Computed values

α-cristobalite SiO2(101) with 4.9 single silanols per nm², etch step (*O)3Si(OCH3) + H2O(g) → (*O)2Si(OCH3)(OH) + *OH (H2O breaking the Si-O back bond), 1.63 nm² cell / HSE06-D3(BJ)//r2SCAN+rVV10 with a CCSD(T) cluster correction (remark: not checked against measurements) / E$_{ads}$ = E(surface + reactant) − E(surface) − E(reactant) -0.67 eV / energy of reaction (infinitely separated reactants to product) 0.71 eV
diamond cubic Si (Fd-3m), Te on Si's site next to a vacancy of Si, charge -1, spin 1/2, about Cs symmetry, nucleus: Te with 3 Si at 2.62 to 2.64 Å, part of the defect, 3.32 Å from the atom with the most spin / HSE06 (remark: the isotropic part lacks core polarization; in a test radical the isotropic part was over 25% off the all-electron value) / principal ¹²⁵Te hyperfine value (smallest in size) 68.3 MHz / principal ¹²⁵Te hyperfine value (middle in size) 83.3 MHz / principal ¹²⁵Te hyperfine value (largest in size) 101 MHz
BaMg$_2$Pb$_2$ (#129), r2SCAN-relaxed structure / LAK / average Fermi velocity 11.3 ×10⁵ m/s
CH3CHC(O)CHCCHCHC adsorbed on Ru(0001) / optB88-vdW//rev-vdW-DF2 (remark: the same calculation in rev-vdW-DF2 missed its lab check) / formation energy taking CH$_4$(g), H$_2$O(g) and H$_2$(g) as reference states 6.37 eV
reaction cyclo[CCH2CHCHCHCHCHCH]* → CH2CCHCHCHCHCHCH* on Al-terminated θ-CuAl2(001) / harmonic transition-state theory on r2SCAN+rVV10//rev-vdW-DF2 (remark: the same calculation in rev-vdW-DF2 missed its lab check on barriers) / log10 of the rate constant of the forward reaction in s⁻¹ at 200 °C 3.0 / log10 of the rate constant of the forward reaction in s⁻¹ at 300 °C 4.8 / log10 of the rate constant of the forward reaction in s⁻¹ at 400 °C 6.1 / log₁₀ of the backward rate constant k$_b$ (s⁻¹) at 300 °C -3.9
porous OSG (SiCOH) with CH3/Si = 2/3 (Si$_{27}$C$_{18}$O$_{45}$H$_{54}$ cell), reaction Si-CH3 + H2O → Si-OH + CH4 of one molecule with one Si-CH3 bond, averaged over 3 representative bonds / r2SCAN on r2SCAN+rVV10 geometries (remark: barely checked against measurements; the glass is a bond-switching model; probably about 0.2 eV too low, to judge by coupled cluster on molecules) / relative TS energy ΔE$_{TS}$ (w.r.t. the gas-phase reactant and guest-free glass) 1.96 eV / reaction barrier measured from the molecule's most stable state beside the bond 2.21 eV
gas-phase reaction AlMe2Et → AlHMe2 + C2H4 / ωB97M-V//PBE0-D3(BJ) (remark: this method missed its lab check) / one-step activation enthalpy at 298 K 129.4 kJ/mol / one-step activation free energy at 298 K and 1 bar 141 kJ/mol / one-step activation free energy at 500 K and 1 bar 146 kJ/mol / one-step activation free energy at 700 K and 1 bar 151 kJ/mol
dissociative electron capture by gaseous SeOF$_4$ to give SeOF$_3$⁻ and atomic fluorine / PBE0-D3(BJ)//ωB97X-D3(BJ) (remark: not checked against measurements) / thermochemical threshold E$_{th}$(0 K) -2.07 eV